First-principles data

Co2MoCrTi4 [Pmma], 2 + 2 superlattice by MACE-MPA-0 (machine-learned potential) => bulk modulus B 160 GPa